Simulation summary

When Zr2VS4Se2 [P3m1] is calculated with PBEsol+DMFT, the max. long-lived d moment (PM state) is 0.694 μB, the largest equal-time local magnetic moment of any d shell is 1.904 μB and the mass enhancement factor is 1.686.

When the lanthanum titanium aluminum oxide La3TiAl2O9 [P-3m1] (-3% biaxial strain in the (11-20) plane) is calculated with PBEsol+DMFT, the max. long-lived d moment (PM state) is 0.828 μB and the largest equal-time local magnetic moment of any d shell is 1.359 μB.

When Mo2CoPt2CuAl2 [P-4m2] (on the lattice of Ti2CoPt2CuAl2) is calculated with PBEsol+DMFT, the max. long-lived d moment (PM state) is 1.061 μB, the largest equal-time local magnetic moment of any d shell is 1.900 μB and the mass enhancement factor is 2.040.

When C40 CrSi2 [P6_222] (+1% uniaxial strain along [11-20]) is calculated with PBEsol+DMFT, the max. long-lived d moment (PM state) is 0.082 μB and the largest equal-time local magnetic moment of any d shell is 1.804 μB.

When the Nb-Mn compound Nb7Mn [I4/mmm] is calculated with PBEsol+DMFT, the max. long-lived d moment (PM state) is 0.484 μB, the largest equal-time local magnetic moment of any d shell is 2.127 μB and the mass enhancement factor is 1.185.

We ran PBEsol+DMFT on Cs2NiTeO6 [P-3m1] (at 4 GPa) and found that its max. long-lived d moment (PM state) is 0.018 μB and its largest equal-time local magnetic moment of any d shell is 1.176 μB.

When double perovskite Ba2LuRuO6 (started as P-1) is calculated with PBEsol+DMFT (remark: not the ground state), the max. long-lived d moment (PM state) is 2.346 μB and the largest equal-time local magnetic moment of any d shell is 2.664 μB.

When FePt3B4 [Pmm2] is calculated with PBEsol+DMFT, the max. long-lived d moment (PM state) is 0.660 μB, the largest equal-time local magnetic moment of any d shell is 1.826 μB and the mass enhancement factor is 1.640.

We ran PBEsol+DMFT on Cr2Co3Ir3 [Fmmm] and found that its max. long-lived d moment (PM state) is 1.147 μB, its largest equal-time local magnetic moment of any d shell is 2.377 μB and its mass enhancement factor is 1.910.

We ran PBEsol+DMFT on the Fe-Pt-Ni compound Fe2PtNi3 [P4/mmm] (-2.4% biaxial strain in the (001) plane) and found that its max. long-lived d moment (PM state) is 2.225 μB and its largest equal-time local magnetic moment of any d shell is 2.591 μB.

We ran PBEsol+DMFT on the tungsten titanium sulfide WTiS4 [Cm] and found that its max. long-lived d moment (PM state) is 0.107 μB, its largest equal-time local magnetic moment of any d shell is 1.514 μB and its mass enhancement factor is 1.042.

When the calcium iron carbide CaFe2C2 [I4/mmm] (at 2 GPa) is calculated with PBEsol+DMFT, the max. long-lived d moment (PM state) is 0.178 μB, the largest equal-time local magnetic moment of any d shell is 1.682 μB and the mass enhancement factor is 1.279.

We ran PBEsol+DMFT on the Pt-Cu-Ni compound PtCu4Ni2 [P-1] and found that its max. long-lived d moment (PM state) is 0.246 μB, its largest equal-time local magnetic moment of any d shell is 1.004 μB and its mass enhancement factor is 1.717.

We ran PBEsol+DMFT on the molybdenum arsenide MoAs2 [C2/m] (+3.6% biaxial strain in the (001) plane) and found that its max. long-lived d moment (PM state) is 0.131 μB, its largest equal-time local magnetic moment of any d shell is 1.762 μB and its mass enhancement factor is 1.095.

We ran PBEsol+DMFT on C14H24N2NiO15P4 [C2/c] (at 1.5 GPa) and found that its max. long-lived d moment (PM state) is 1.837 μB and its largest equal-time local magnetic moment of any d shell is 1.884 μB.

We ran PBEsol+DMFT on the niobium selenide NbSe2 [R3m] and found that its max. long-lived d moment (PM state) is 0.282 μB, its largest equal-time local magnetic moment of any d shell is 1.716 μB and its mass enhancement factor is 1.159.